{"formula": "Ta5B6 on InAlAs2(110)", "xc": "r2SCAN meta-GGA", "γ_int [J/m^2]": 2.08}